Simulation summary

formula, space group, case, theory, remark, result
Zr₈N₂O₃, "C2/m, #12", -, r²SCAN, -, a-axis length 10.51 Å; lattice parameter b 6.489 Å; unit-cell parameter c 5.665 Å; D_calc 6.929 g/cm³; average nearest-neighbor distance ⟨dNN⟩ 2.245 Å; conventional unit cell angle β 90.32 degrees
Na₄TiO₄ (sodium orthotitanate), "P1̄, #2", "neutral O vacancy (site 2 of 4), 36-atom simulation cell, with respect to the elemental phases", HSE, doubtful: it includes the strain energy of another functional's geometry, defect formation energy 5.73 eV